{"formula": "In₈Te₂Se₅S", "sg": "Pm", "case": "2D form, 1 layer", "xc": "PBEsol+D3(BJ)", "calculated energy gap [eV]": 1.57}
{"formula": "SrFe₂As₂ (Sr-122)", "sg": "I4/mmm", "case": "(1 0 1) slab, 3.8 Å film", "xc": "r2SCAN", "remark": "doubtful", "calculated energy gap [eV]": 0.31}